Computed values

| Compound | Space group | Functional | Result |
|---|---|---|---|
| C8H6O4 | P-1 | r2SCAN+rVV10 shifted to the HSE06 gap | 589 nm refractive index along an indicatrix axis inclined at 27° to a 1.52; refractive index at 589 nm for light polarized at 32° to b 1.90; principal refractive index at 589 nm (axis inclined 38° to c) 2.19 |
| NiCu3Al6 | P3m1 | r2SCAN meta-GGA | D(EF) 0.26 per eV per atom |
| Hg3BeTe4 | P-43m | r2SCAN+rVV10 | slope of Eg versus pressure 79.5 meV/GPa; computed change in band gap per unit volumetric strain -3.75 eV; computed rate of change of the minimum vertical gap with the natural logarithm of volume -3.75 eV; bulk modulus −V(∂P/∂V) 47.2 GPa |
| BaEuI4 | C2/c | r2SCAN+rVV10 | energy separation between the spin-up and spin-down valence band maxima 2.41 eV; CBM offset between the two spin channels 0.36 eV |
| TaVW | Imma | r2SCAN meta-GGA | elastic constant C44 101 GPa; elastic constant C55 111 GPa; elastic constant C66 95.7 GPa |
| NaCuUSe3 | Cmcm | r2SCAN meta-GGA | net magnetic moment μ 0.3 Bohr magnetons per atom |
| Zr2CuAl8 | P4/mmm | r2SCAN meta-GGA | perceptual lightness L* 76; a* value 4; b* -2; chroma in the CIE L*a*b* colour space 4 |
| Yb3Ga4Ge6 | C2/m | r2SCAN meta-GGA | mean atoms-in-molecules (AIM) charge on Yb 1.40 e; mean atoms-in-molecules (AIM) charge on Ga 0.08 e; mean atoms-in-molecules (AIM) charge on Ge -0.75 e |